Calculated properties

Crystal & Symmetry & System & Theory & Remark & Mean hole mass in HSE06 [mₑ] \\
\hline
Ag2BeSiS4 & I-4 & - & HSE06 with spin-orbit coupling where it matters, averaged at 300 K, over all directions & - & 1.17 \\
orthorhombic NdFeO$_3$ & - & carriers: holes & HSE06 with spin-orbit coupling where it matters, averaged at 300 K, over all directions & without spin-orbit coupling & 1.42 \\
orthorhombic LuAlO$_3$ & - & - & HSE06 with spin-orbit coupling where it matters, averaged at 300 K, over all directions & - & 2.25 \\
Cu$_2$CdSiSe$_2$S$_2$ & No. 5 & - & HSE06 with spin-orbit coupling where it matters, averaged at 300 K, over all directions & - & 0.68 \\
ZnAu$_2$SnTeS$_3$ & No. 8 & - & HSE06 with spin-orbit coupling where it matters, averaged at 300 K, over all directions & - & 0.86 \\
CdAlSbTe & No. 160 & - & HSE06 with spin-orbit coupling where it matters, averaged at 300 K, over all directions & - & 0.33 \\
TmAgS$_2$ & No. 109 & - & HSE06 with spin-orbit coupling where it matters, averaged at 300 K, over all directions & without spin-orbit coupling & 0.59 \\
ReAlGe & No. 107 & - & HSE06 with spin-orbit coupling where it matters, averaged at 300 K, over all directions & - & 0.30 \\